Mg substituting for Ni at the (110) twin boundary in MnP-type NiSi (1.47 solute atoms per nm²) was studied in PBEsol (remark: not checked against measurements), where its segregation energy from the same sort of site in bulk NiSi (negative if bound) (most stable site) equals -0.80 eV.